First-principles data

## a single Fe adatom at an A step (with a square microfacet) of Pd(111)
PBEsol results
remark: the adatom is metastable, as it's lower once it enters or rearranges the surface
nearest-neighbor Pd distance at the step foot: 2.40 Å
Bader atomic charge at the step foot: 0.65 e
magnitude of the Hirshfeld spin moment at the step's foot: 3.51 μB